{"formula": "ordered Sc₀.₅Al₀.₅N", "sg": "P4/mmm, tetragonal", "case": "(110) surface plane, 8.6 Å film", "xc": "DFT-r2SCAN", "computed lowest direct bandgap [eV]": 1.819}